First-principles data

Task: estimate the DFT (PBEsol) result for the band of the rock of SbH2 bonded to Ge (one mode per cell) at the reacting site after the step SbH3(g) → SbH2* + H* (at the two atoms of one dimer (bare Ge and bare Ge)) on otherwise H-passivated Si(001)-(2×1) surface (supercell cross-section 2.4 nm²) (remark: not checked against measurements; the product may have lower forms; rough, from few k-points).
Answer: integrated IR absorption intensity per cell, summed over both in-plane polarisations 25 km/mol

Q: What does r2SCAN+rVV10 give for the band of the bend of OH bonded to Si (the highest in wavenumber of 3 such; one mode per cell) at the reacting site before the step O-H* + Si(nPr)(OMe)3 → O-Si(nPr)(OMe)2* + MeOH on amorphous SiO2 with 4.1 OH per nm² (1.5 nm² cell) (remark: not checked against measurements; one small patch, and a learned potential made the glass)?
A: The IR intensity per cell with the field normal to the surface is 11 km/mol.